First-principles data

Crystal; System; Method; Remark; Result
dissociation of adsorbed N2O into N2* and O* on Ru(0001) bearing 1.3 2,4-dimethylpentadienyl per nm²; 1.59 nm² cell, dmpd: 2,4-dimethylpentadienyl; harmonic transition-state theory on optB88-vdW//rev-vdW-DF2; the same calculation in rev-vdW-DF2 missed its lab check on clean surfaces' barriers; "log10 of the forward rate constant in s⁻¹ at 200 °C 12.3; log10 of the forward rate constant in s⁻¹ at 300 °C 12.5; log10 of the forward rate constant in s⁻¹ at 400 °C 12.6; base-10 logarithm of the per-site reverse rate constant in s⁻¹ at 300 °C and unit coverages -10.7; common logarithm of the reaction probability per surface collision from the gas phase at 300 °C, layer blocking not included 0.0"
CH3CH(CH3)OH* → CH3C(CH3)OH* + H* on EtCp-precovered Ir(111) (1.9 EtCp/nm²); 1.61 nm² cell; harmonic transition-state theory on rev-vdW-DF2; "this method missed its lab check on clean surfaces' barriers; may be too fast, as any rise to the separated fragments isn't counted"; "log10 of the forward rate constant in s⁻¹ at 200 °C 5.7; log10 of the forward rate constant in s⁻¹ at 300 °C 6.9; log10 of the forward rate constant in s⁻¹ at 400 °C 7.8"
elementary step RhCl3* + Si* ⟶ RhCl2* + SiCl* on Si-precovered Rh(111) at 9.9 Si per nm²; 1.01 nm² cell; harmonic transition-state theory on RPBE//rev-vdW-DF2; "a bond is so stretched that an adsorbate may be little more than its pieces; it may split as it lands; may be too fast, as any rise to the separated fragments isn't counted"; "log10(k_f/s⁻¹) at 200 °C, per site at unit coverages 7.0; log10(k_f/s⁻¹) at 300 °C, per site at unit coverages 7.9; log10(k_f/s⁻¹) at 400 °C, per site at unit coverages 8.5"
HCOOH* → HCOO* + H* on EtCp-precovered Mo(110) (2.3 EtCp/nm²); 1.75 nm² cell; harmonic transition-state theory on r2SCAN+rVV10//rev-vdW-DF2; the same calculation in rev-vdW-DF2 missed its lab check on clean surfaces' barriers; "log10 of the forward rate constant in s⁻¹ at 200 °C 10.0; log10 of the forward rate constant in s⁻¹ at 300 °C 10.6; log10 of the forward rate constant in s⁻¹ at 400 °C 10.9; base-10 logarithm of the per-site reverse rate constant in s⁻¹ at 300 °C and unit coverages -3.4"